Crystal, Case, Theory, Remark, Result
a shorted capacitor of polar (Pca21) ZrO2 (001) between Mo(110) electrodes, "8 cation planes thick, bcc Mo strained to fit the film, abrupt single-domain model, polarization counted from cubic fluorite, with 1/2 O added for each outermost cation at its top interface, polarized toward the top interface", r²SCAN+rVV10, not checked against measurements, out-of-plane polarization at the film center normalized to the bulk value 98 %
gaseous MgI2, name: magnesium diiodide, G0W0@ωB97X-D3(BJ)//ωB97X-D3(BJ), not checked against measurements, "vertical ionization energy from occupied level 2 (counted from the HOMO, degenerate levels as one) 10.9 eV; vertical ionization energy from occupied level 3 (counted from the HOMO, degenerate levels as one) 11.8 eV; vertical ionization energy from occupied level 4 (counted from the HOMO, degenerate levels as one) 20.8 eV"
Si28B24N54C8H10 model of amorphous SiBCN with 8 at.% hydrogen, "reaction Si-N + HBr → Si-Br + H-N of one molecule with one Si-N bond, at one 1.66 Å bond picked as typical, with the attacked Si bonded to 3 N and 1 C, and the leaving N to 1 B and 1 Si at an angle of 144° to the bond", rev-vdW-DF2 on r²SCAN+rVV10 geometries, the same calculation in r2SCAN+rVV10 missed its lab check on reaction energies; the glass is a bond-switching model; other bonds change too; this glass's gap and easiest reactions may be those of defects; the molecule splits at another bond first; the attacked bond doesn't fully break, E(product) − E(empty glass) − E(free molecule) 2.33 eV
the reaction CHCHCO* → C2H2* + CO* on Ir(100), -, rev-vdW-DF2, -, "length of the breaking C-C bond at the TS 1.70 Å; absolute value of the transition-state imaginary frequency, frozen slab 264 cm⁻¹; net QTAIM charge on the adsorbate in the transition state -0.52 e; ΔE_ZPE‡ for the forward reaction -0.03 eV"